a C vacancy with added H near the interface of nitrided SiO2 on the polar faces of 4H-SiC, 3.8 Å into the 4H-SiC from interface 1, the Si face, (0001), of 4H-SiC against nitrided SiO2
functional: HSE06
remark: one site in one model; not checked against measurements
binding energy (positive if bound) relative to interstitial H 4.9 Å into the 4H-SiC (Fermi level at the VBM of 4H-SiC): 0.85 eV
binding energy (positive if bound) relative to interstitial H 4.9 Å into the 4H-SiC (Fermi level at mid-gap of 4H-SiC): 2.47 eV